According to HSE06 on r²SCAN geometries, an O atom (bonded to 3 Ga; 2.54 Å from the defect) at an O vacancy holding two H (charge +2; as one H on metal and a hydroxyl; the missing O was bonded to 3 Ga; nearest metals Ga at 1.6 Å, Ga at 2.1 Å, Ga at 2.7 Å, Ga at 2.9 Å and In at 3.4 Å) in InGaZnO4 (amorphous, quench rate = 3 K/ps) (remark: such values missed their lab check; a learned potential made the glass; includes a lasting rearrangement of the glass) has a ¹⁷O C_Q of 5.34 MHz.